Simulation summary

Compound & Space group & System & Method & Remark & Result \\
\hline
amorphous indium gallium zinc oxide with an atomic ratio of In:Ga:Zn = 4:1:1 & - & O atom (neighbours Zn at 1.94 Å (which has 4 O), In at 2.09 Å (6 O), In at 2.11 Å (5 O); 2.63 Å from the defect) at interstitial H (charge -1; as H on metal; nearest metals In at 1.8 Å, In at 2.1 Å, Zn at 2.2 Å, Zn at 2.8 Å and Ga at 3.0 Å) & HSE06 ΔSCF on r²SCAN geometries & not checked against measurements; a learned potential made the glass; the structure isn't a minimum in HSE06; usually not the lowest form at this charge; without the cell's charged background, about 0.2 eV higher per unit of positive charge & O 1s binding energy relative to the average for oxygen in the defect-free film -0.80 eV \\
Ru(CH$_{2}$CHCH$_{2}$)* + O* → Ru(CH$_{2}$CCH$_{2}$)* + OH* on Ru(0001) & - & - & RPBE//rev-vdW-DF2 & - & reaction barrier referenced to the separately adsorbed reactants 2.21 eV \\
transformation of NH$_{3}$ plus SiH$_{2}$(GeH$_{3}$)$_{2}$ into SiH$_{2}$(NH$_{2}$)(GeH$_{3}$) plus GeH$_{4}$ under aqueous conditions & - & 1 M undissociated species in pure water, implicit solvent only & DLPNO-CCSD(T)/CBS//B3LYP-D4 plus ωB97M-V/SMD solvation & checked against only a few measurements & Gibbs free energy change for the reaction at 25 °C -15.9 kJ mol⁻¹ \\
ScRu$_{2}$ & P6$_{3}$/mmc & r2SCAN-relaxed structure & PBEsol & - & ballistic conductance per unit area across the (0001) plane 0.935 ×10¹⁵ S/m²; ballistic conductance per unit area across the (10$\bar{1}$0) plane 0.595 ×10¹⁵ S/m²; ballistic conductance per unit area across the (11$\bar{2}$0) plane 0.615 ×10¹⁵ S/m²; ballistic conductance per unit area across the (10$\bar{1}$1) plane 0.724 ×10¹⁵ S/m² \\
amorphous ternary oxide containing indium and zinc in a mole ratio of 1 to 3 & - & O atom (bonded to 3 In and 1 Zn; 2.91 Å from the defect) at an O vacancy holding two H (charge 0; as two H on metals; the missing O was bonded to 1 In and 3 Zn; nearest metals Zn at 1.9 Å, Zn at 2.1 Å, Zn at 2.2 Å, In at 2.3 Å and Zn at 3.0 Å) & r2SCAN & such values missed their lab check; a learned potential made the glass & NQCC C_Q for ¹⁷O -1.91 MHz; η$_{Q}$ 0.47 \\
hydroxylated α-cristobalite SiO$_{2}$(101) with 4.9 single silanols per nm² & - & reaction O-Sn(NMe2)3* → O-Sn(NMe2)(NMeCH2)* + HNMe2 (hydrogen transfer between ligands; following O-H* + Sn(NMe2)4 → O-Sn(NMe2)3* + HNMe2; the grafted Sn is bonded to one O of the surface), 1.63 nm² slab cell & rev-vdW-DF2//r²SCAN+rVV10 & not checked against measurements; other bonds change too & reaction energy ΔE$_{r}$ to the isolated products -0.04 eV; reaction energy, final state = products on the surface before desorption -0.26 eV; desorption energy of the gas-phase product 0.22 eV \\
electron-induced fragmentation of a free Zn(NiPr$_{2}$) molecule into a singly charged zinc cation, neutral NiPr$_{2}$ and 2 outgoing electrons & - & - & ωB97M-V//ωB97X-D3(BJ) & not checked against measurements & thermodynamic threshold energy at 0 K 9.88 eV \\
CH$_{2}$C(O)CHC(C)O/Co(0001) & - & - & optB88-vdW//rev-vdW-DF2 & the same calculation in rev-vdW-DF2 missed its lab check & energy of formation from CH$_{4}$(g), H$_{2}$O(g) and H$_{2}$(g) 6.29 eV \\
V_O with added F near the a-HfO$_{2}$/a-In$_{3}$GaZn$_{2}$O$_{8}$ interface & - & 0.5 Å from interface 1 on the amorphous In$_{3}$GaZn$_{2}$O$_{8}$ side & r2SCAN & one site in one model; not checked against measurements & binding energy of F relative to a free F atom (positive if bound), charge state +1 before and after binding 6.38 eV; E$_{bind}$ of F (isolated-atom reference, positive = stable against loss of the atom), E$_{F}$ at the amorphous In$_{3}$GaZn$_{2}$O$_{8}$ CBM 5.51 eV \\
amorphous phase of HfO$_{2}$ & - & reaction Hf-O + H2 → Hf-H + H-O of one molecule with one Hf-O bond, once the molecule has reacted with one 1.92 Å bond between the attacked Hf (bonded to 7 O) and the leaving O (bonded to 2 Hf, bond angle 113°), selected for its low transition state & r²SCAN+rVV10 & a learned potential made the glass; other bonds change too; the attacked bond doesn't fully break & separation between the Hf under attack and the departing O 2.05 Å; distance between the attacked Hf and the attacking H of the molecule 2.07 Å; H–H separation between the attacking and transferring atoms of the molecule 2.01 Å; leaving O–transferred H separation 0.97 Å \\
[Ga(C$_{6}$H$_{5}$N$_{3}$)(OH)(H$_{2}$O)$_{4}$]²⁺(aq) & - & octahedral, singlet, ligand bound by 1 ring N, protonated at ring N; ligand, in any protonation state: benzotriazole & ωB97M-V/SMD//B3LYP-D4 with no outer waters & - & E$_{HOMO}$ -9.454 eV; ε$_{LUMO}$ (orbital may be diffuse) 0.009 eV; implicit solvation energy -865.9 kJ mol⁻¹; electric dipole moment with respect to the center of mass 15.57 D \\
anatase TiO2 & I41/amd & N on O's site next to interstitial H, charge 0, Cs symmetry, local vibrational mode: the highest of 2, mainly a stretch of N-H & r2SCAN & - & Δω$_{harm}$ (H→D at the defect) -911.8 cm^-1; ratio of harmonic wavenumbers before and after replacing the H atom in the defect with deuterium 1.372; Δω$_{harm}$ (¹⁴N → ¹⁵N at the defect N) -6.9 cm^-1 \\